DFT results

isolated Rh adatom on Cu(111) at an A step (square microfacet) by transition-state theory on r2SCAN+rVV10 (remark: this method missed its lab check on barriers; the adatom is metastable, as it's lower once it enters or rearranges the surface) => downhill hop rate across the step edge, per path, 25 °C 0.00068 s⁻¹, downhill hop rate across the step edge, per path, 100 °C 0.93 s⁻¹, downhill hop rate across the step edge, per path, 250 °C 3500 s⁻¹, downhill hop rate across the step edge, per path, 400 °C 330000 s⁻¹
lone rhodium adatom at an A step on Rh(111) whose edge has indium in every second site by transition-state theory on PBEsol (remark: the same calculation in r2SCAN+rVV10 missed its lab check on barriers; the added element's arrangement is assumed) => downhill hop rate across the step edge, per path, 25 °C 1.1e-06 s⁻¹, downhill hop rate across the step edge, per path, 100 °C 0.0050 s⁻¹, downhill hop rate across the step edge, per path, 250 °C 74 s⁻¹, downhill hop rate across the step edge, per path, 400 °C 15000 s⁻¹
Ru adatom on Ru(0001) at a B step with a triangular microfacet and W at every third edge site by transition-state theory on r2SCAN+rVV10 with PBEsol's prefactor (remark: this method missed its lab check on barriers; the program warned about an electronic state; the slab's magnetism may be an artefact; the added element's arrangement is assumed) => downhill hop rate across the step edge, per path, 25 °C 10 s⁻¹, downhill hop rate across the step edge, per path, 100 °C 2000 s⁻¹, downhill hop rate across the step edge, per path, 250 °C 840000 s⁻¹, downhill hop rate across the step edge, per path, 400 °C 2.4e+07 s⁻¹